DFT results

## Cs2ZnF5 [P4/mmm], +1% biaxial strain in the (001) plane
PBEsol results
remark: doubtful: the average over energy may be far from the value at the Fermi level itself, and can even change the other way
density of states within about 0.2 eV of the Fermi level: 0.873 states/eV per atom